Compound	Case	Theory	Remark	Shortest Ni-Ni bond length in the cluster [Å]	Shortest adsorbate–H(surface) distance [Å]	Cluster net charge from Bader analysis [e]	sum of the Hirshfeld spin moments of the cluster atoms [μ_B]	Cluster–support adhesion energy, E<sub>adh</sub> (gas-phase cluster fixed in the adsorbed geometry as reference, positive for binding) [eV]
4-atom Ni cluster on θ-TaN(0001) terminated by one monolayer of NH in the next N positions	lowest in energy among the flat-lying isomers	PBEsol	a lower flat form between the capping groups may have been missed; the flat form may be barely stable, or a saddle; an idealized termination	2.14	2.09	-0.24	5.2	0.92